At the PBEsol level, Al₂GeSiO₇ in Cm, no. 8 shows a lowest zone-center optical phonon frequency (negative if imaginary) of -46.07 1/cm.
According to PBEsol, GaScO₃ in R3̄c, no. 167 (with the lattice vectors of InScO₃) has a lowest zone-center optical phonon frequency (negative if imaginary) of -65.09 1/cm.
At the PBE level, SiGe in P6̄m2, no. 187 (under biaxial strain of +0.8% in the (101̄0) plane) shows a lowest zone-center optical phonon frequency (negative if imaginary) of 52.80 1/cm.
At the rVV10 level, hcp aluminum (under biaxial strain of +1% in the (0001) plane) shows a lowest zone-center optical phonon frequency (negative if imaginary) of 142.7 1/cm.